rutile (TiO2), Ni dopant on a Ti site (NiTi), charge -2, spin 1, about D2h symmetry, nucleus: Ti with 6 O at 1.87 to 2.00 Å, 3.54 Å from the atom with the most spin, mean of 4 alike
functional: PBEsol on HSE06 geometries
remark: not checked against measurements
e²qQ/h of ⁴⁷Ti: -21.0 MHz